Compound & Method & Remark & Schottky barrier to the conduction band [eV] & Schottky barrier to the valence band [eV] \\
\hline
Sb on CdS(0001̄) & r2SCAN with HSE06 band edges & this method failed a lab check: a barrier's change between two contacts on one III–V crystal; this method failed a lab check: a barrier's change between two nitrides or other such compounds on Si or Ge & 1.34 & 0.820 \\
orthorhombic RuGa₂(111) covered by 3C-Ag(100) & r2SCAN+rVV10 with HSE06 band edges & this method failed a lab check: a barrier's change between two metals on one substrate & 0.943 & -0.354 \\